Computed values

Q: What does r²SCAN give for HgZn2F6 in Pnnm?
A: The volume is 13.1 A^3/atom.

Q: What does r²SCAN+U give for Ba6FeO7 in Immm?
A: The volume is 19.7 A^3/atom.

Task: estimate the r²SCAN result for LiLaTi2O6 in R32.
Answer: volume 11.2 A^3/atom

Q: What does r²SCAN give for ThWOs2 in R-3m?
A: The volume is 18.9 A^3/atom.